At the r2SCAN+D3(BJ) level, BaSrO4 (Cmmm) (remark: doubtful: it includes the strain energy of another functional's geometry) shows an energy of mixing from BaO2 and SrO2 in the I4/mmm structure of 34.06 meV/atom.